Computed values

r²SCAN+rVV10 predicts that the (110) surface of CdGa2Cl8 (space group Pc) (remark: perhaps lowered by a distortion) has a surface energy of 0.19 J/m2. r²SCAN+rVV10 predicts that the (110) surface of HgIBr (space group Cmc21) has a surface energy of 0.15 J/m2. DFT-r2SCAN gives the (10$\bar{1}$0) surface plane of hexagonal Al$_3$C$_3$Lu (space group P6$_3$/mmc) a surface energy of 1.96 J/m2. DFT-r2SCAN gives the (023) surface plane of orthorhombic STi$_3$ (space group Cmcm) a surface energy of 2.02 J/m2.